Computed values

When Cl substituting for Si at the metastable form of the coincidence interface of C54 TiSi2(001) with N-terminated TiN(111) (one solute atom per 1.38 nm², matched at 7:19 surface cells, rotated by 4.2°, TiN strained by -3.1% and -3.6%, with a the shortest axis and c the longest) is calculated with r2SCAN (remark: not checked against measurements; an idealized interface, with no sites tried inside the TiN; the clean interface may be only metastable), the E_seg,min (from a substitutional site in bulk TiSi2, negative if bound) is -1.39 eV.